First-principles data

According to DFT (PBEsol), Sb substituting for Si at the coincidence interface of Si-terminated NiSi2(111) with Ti-terminated TiN(111) (one solute atom per 0.88 nm², matched at 7:12 surface cells, rotated by 10.9°, TiN strained by -2.8% and -2.8%) (remark: not checked against measurements; an idealized interface, with no sites tried inside the TiN) has a segregation energy from a substitutional site in bulk NiSi2 (negative if bound) (most stable site) of -0.96 eV.